Simulation summary

r2SCAN+rVV10 predicts that the reaction [C2H5S2]* + MoCl5 → Cl* + [C2H5S2]MoCl4* at a full inhibitor layer of 1,2-ethanedithiol (bound by ethanedithiol → C2H5S2* + ½ H2; 3.4 per nm²) on clean (100)-oriented TiN surface (surface cell area 1.78 nm²) (remark: the reference layer relaxed to a lower form) has a r‡(Mo–S) for the reacting atoms of 3.34 Å, a r‡(Cl–Ti) for the reacting atoms of 3.89 Å and a r‡(Mo–Cl) for the reacting atoms of 2.33 Å.

r2SCAN+rVV10 predicts that the reaction [C4H9S]* + MoCl5 → Cl* + [C4H9S]MoCl4 at a full inhibitor layer of butanethiol (bound by BuSH → C4H9S* + ½ H2; 5.0 per nm²) on Mo(110), with half a layer of O in threefold hollows (2×1) (1.82 nm² cell) (remark: an unconfirmed saddle) has a shorter active Mo-S distance in the transition state of 2.92 Å, a longer forming-or-breaking Mo-S distance at the TS of 2.99 Å, a shorter active Mo-Cl distance in the transition state of 2.46 Å and a longer forming-or-breaking Mo-Cl distance at the TS of 3.20 Å.

r2SCAN+rVV10 predicts that the reaction [C4H9S]* + MoCl5 → Cl* + [C4H9S]MoCl4 at a full inhibitor layer of butanethiol (bound by BuSH → C4H9S* + ½ H2; 6.1 per nm²) on bare W(110) (1.48 nm² cell) has a r‡(Mo–S) for the reacting atoms of 3.07 Å, a r‡(Mo–Cl) for the reacting atoms of 3.53 Å and a r‡(Cl–W) for the reacting atoms of 2.39 Å.